Calculated properties

Formula	Symmetry	Functional	Strongest IR peak position [1/cm]	I_IR of the strongest band [km/mol]	ΣI_IR [km/mol]	Highest polar LO phonon frequency [1/cm]
CdCuAgSiSe₄	I4̄	DFT (r2SCAN)	375	767	1570	414
Ca₂H₃Br	P3̄m1	DFT (r2SCAN)	517	7109	11089	1149
CsHIF7	P-1	DFT (r2SCAN)	2561	3867	6278	2662
CrNb₃P₆O₂₄	R3	r²SCAN+U and HSE06	913	15125	54439	1298
Ca₄SmO₁₀B₃	Cm	DFT (r2SCAN)	1255	3149	13420	1360
Li₈N₂Te	I4₁md	DFT (r2SCAN)	452	2189	6319	638
Sr3Sn2O7	I4/mmm	DFT (r2SCAN)	702	2130	8426	778
Bi₂CaF₁₂	P1̄	r²SCAN+rVV10 and r²SCAN	528	517	2726	617
ZnC₂S₂O₆F₆	R3̄	r²SCAN+rVV10 and r²SCAN	1219	3809	6934	1311
Ba₃Se₂S	P3̄m1	r²SCAN+rVV10 and r²SCAN	113	547	1515	235
ilmenite-type ZnGeO3	R-3	DFT (r2SCAN)	484	1429	3428	709
IrTe6I3	R-3c	r²SCAN+rVV10 and r²SCAN	66	593	2062	179
andalusite-type Al₂GeO₅	-	DFT (r2SCAN)	550	977	5664	937
olivine-type ZnNa₂Cl₄	-	DFT (r2SCAN)	266	100	826	329
AlBa₃F₉	Pnma	DFT (r2SCAN)	592	461	3355	658
Hg₃Cs₂Ge₂S₈	P1̄	r²SCAN+rVV10 and r²SCAN	384	513	3348	407